Simulation summary

Ba3Pd8Hg (R3m) | r2SCAN meta-GGA | K0 89 GPa
platinum dibismuthide (P31m) | r2SCAN+D4 | magnetic moment 0.0 Bohr magnetons per atom
Pb3Zr2TiO9 (P3m1), (10-10) surface | band alignment in G0W0 (on r2SCAN's bands) (remark: from the mean of two faces 0.9 eV apart) | E_vac − E_VBM at the G0W0 level 6.95 eV | EA (G0W0, most stable surface) 2.41 eV
LiBe₂AlTe₄ (I4̄2m) | r2SCAN meta-GGA | magnetic moment 0.0 Bohr magnetons per atom
orthorhombic CZSiS, (010) surface plane | r2SCAN meta-GGA | ionization potential (IP) 5.1 eV
Ba₇Cu₈PtSi₁₆O₄₈ (P1) | HSE06 hybrid DFT (remark: the magnetic order is undecided) | largest site-resolved magnetic moment 0.76 μB | E(lowest non-FM order) − E(FM) -5 meV per magnetic atom
LaAlTeO₆ (P3̄1c) | r2SCAN+rVV10, averaged at 300 K | average hole effective mass 3.98 m0
B₂TeF₆ (P4₁) | r2SCAN+rVV10 | enthalpy of formation -2.6 eV/atom
In4SnSe2S6 (Cm) | r2SCAN+rVV10 | D_calc 4.97 g/cm^3 | energy above the convex hull of competing phases 20 meV atom⁻¹ | E_coh 3.59 eV/atom
orthorhombic CaVO3 (Pnma), (100) surface | r2SCAN meta-GGA | WF 4.1 eV
MgZr₄Ni₄Cu₂Pb₄Sn (I4̄) | r2SCAN+rVV10 | cell volume per atom 19 A^3/atom
W₆O₁₇ (P2/m) | r2SCAN meta-GGA | K0 172 GPa
Ta₄Rh₉Pt₇ (Pm), (001) surface plane | r2SCAN meta-GGA | surface formation energy 2.4 J/m²
tungsten diboride (R3̄m) | r2SCAN meta-GGA | enthalpy of formation -0.3 eV/atom
TaO(AsO₄) (C2/c) | an optimally tuned hybrid (PBE-based, with a spin-orbit correction) | calculated lowest direct band gap minus fundamental band gap from the optimally tuned hybrid 0.02 eV
SrPbIn₂Ge₈N₁₄ (P3) | r2SCAN meta-GGA | D_calc 6.52 g/cm^3 | energy above the convex hull of competing phases 37 meV atom⁻¹ | E_coh 4.32 eV/atom
cerium monosilicide (Pnma), (210) surface plane | r2SCAN meta-GGA | ΔE_H* (r2SCAN) -0.45 eV | ΔE_N* (r2SCAN) -2.20 eV | E_ads(H) − E_ads(N) (r2SCAN) 1.75 eV
Cs₂MgHg₂Te₄ (Ibam) | r2SCAN meta-GGA | D_calc 5.62 g/cm^3 | energy above the convex hull of competing phases 5 meV atom⁻¹ | E_coh 2.29 eV/atom
LiLu₂AgTe₄ (P4̄) | r2SCAN+rVV10 | cell volume per atom 28 A^3/atom
Sr₃Sn (Pnma), (001) surface plane | r2SCAN meta-GGA (remark: on (001), next to Sn and Sr) | r2SCAN activation energy for N₂ dissociation from the gas phase 0.51 eV | dissociation barrier of adsorbed N₂ (r2SCAN) 2.41 eV | TS energy for N₂ bond scission calculated with the r2SCAN meta-GGA 0.51 eV
Cd₂ZnBeSe₄ (I4̄) | QSGW with the vertex | quasiparticle band gap from QSGW including vertex corrections 2.86 eV | minimum direct band gap from QSGW with vertex corrections 2.86 eV
BiInHf₂O₈ (P2) | r2SCAN meta-GGA | D_calc 8.88 g/cm^3 | energy above the convex hull of competing phases 41 meV atom⁻¹ | E_coh 5.87 eV/atom
Lu2S3 (Pnma) | HSE06 hybrid DFT | calculated smallest direct band-gap energy Eg,dir 1.42 eV | calculated Eg (with SOC) 1.40 eV; vs observed: Lu2S3 (corundum, R-3c): band gap 3.18 eV
yttrium hypocarbide (P3̄m1), (011̄1) surface plane | r2SCAN meta-GGA | surface formation energy 1.0 J/m²
Mg₃SeS₂ (Immm) | HSE06 hybrid DFT | calculated energy gap 3.2 eV
Cs₆Tl₂ScTe₄F₂₃ (P2/m) | r2SCAN+rVV10 | magnetic moment 0.0 Bohr magnetons per atom
Y3OsC (Cmcm) | GGA-PBEsol | D_calc 7.67 g/cm^3 | energy above the convex hull of competing phases 151 meV atom⁻¹ | DOS at EF 0.81 per eV per atom
Li₃Pr₂(BO₃)₃ (P2₁/c) | r2SCAN meta-GGA | modulus of rigidity 44 GPa | Young's modulus E 115 GPa
indium(I) fluoride (Fm3̄m) | r2SCAN meta-GGA | magnetic moment 0.0 Bohr magnetons per atom
ZrRuPo (F4̄3m) | HSE06 hybrid DFT | calculated energy gap 0.5 eV
Zn₆PtO₈ (C2/m) | the study of doping limits (r2SCAN, against HSE06's band edges) | n-type Fermi-level pinning position below the conduction band edge 0.31 eV | VBM-referenced Fermi energy at the hole-doping limit 0.47 eV | lower of the n-type and p-type doping limits 0.31 eV
KCa2Ta3O10 (P21/c) | HSE06 hybrid DFT | calculated smallest direct band-gap energy Eg,dir 4.26 eV